Crystal	Space group	System	Functional	Average DOS within approximately ±0.2 eV of the Fermi level [states/eV per atom]
ScTaInC	#186	(0001) in-plane biaxial strain of -0.8%	DFT-PBE	0.285